First-principles data

DFT (r2SCAN) predicts that antisite C on the Si sublattice paired with a Mg-on-Si substitution (C_Si–Mg_Si) in 4H-SiC (P6_3mc) (4H polytype, charge -2, on the Si site with 4 C at 1.88 to 1.89 Å) (remark: such values missed their lab check) has an initial-state ΔBE(C 1s) vs. defect-free crystal (single atom at r = 1.1 Å from defect center) of -1.27 eV, an initial-state ΔBE(C 1s) vs. defect-free crystal (single atom at r = 1.5 Å from defect center) of 2.65 eV, an initial-state E_B(defective) − E_B(pristine) for C 1s, averaged over 2 atoms 2.3 Å from the defect center of 0.04 eV, an initial-state E_B(defective) − E_B(pristine) for Si 2p, averaged over 3 atoms 2.6 Å from the defect center of -0.92 eV, a C 1s binding energy shift from the defect-free crystal in the initial-state approximation, for one atom 2.6 Å from the defect centre (lower value of 2 site types at this distance) of -2.03 eV and a C 1s BE shift vs. defect-free bulk in the initial-state approximation (single atom 2.6 Å from the defect centre, higher-valued of 2 environments at this distance) of -1.92 eV.